Computed values

Formula, Symmetry, Functional, Result
rhombohedral AlTe, "R3m, #160", Boltzmann equation in r2SCAN+D4, "fraction of the phonon thermal conductivity carried by interband tunneling at 300 K (r2SCAN BTE) 0.08 %; average lattice thermal conductivity at 300 K (r2SCAN+rVV10) 17.2 W/(m K); r2SCAN Boltzmann-equation mean phonon linewidth relative to frequency at 300 K 0.47 %; lowest directional κ_L at 300 K (r2SCAN, phonon BTE) 1.32 W/(m K); ratio of κ_L in the most conductive direction to that in the least conductive at 300 K (Boltzmann transport, r²SCAN) 19.07"
triclinic W₂CuLi₂O₈, "P-1, #2", r2SCAN+U, E_form -2.1 eV atom⁻¹
CaCN2, R-3m, r2SCANh, ε_s 7
tetragonal GaHg₂CuS₄, "I-4, #82", r2SCAN+rVV10, "r2SCAN-BTE κ_l ∥ a at 300 K 0.92 W/(m K); lattice thermal cond. κ_latt ∥ b (T = 300 K, r2SCAN, Boltzmann eq.) 0.92 W/(m K); c-axis κ_lat at 300 K from first-principles Boltzmann transport (r²SCAN) 0.75 W/(m K); Λ_50 at 300 K (phonon BTE, r2SCAN) 16.3 nm; isotope-pure κ_ph at T = 300 K, averaged over directions (BTE, r2SCAN) 0.87 W/(m K); four-phonon scattering fraction for heat-carrying modes at 300 K from the Boltzmann transport equation with r2SCAN 41.8 %"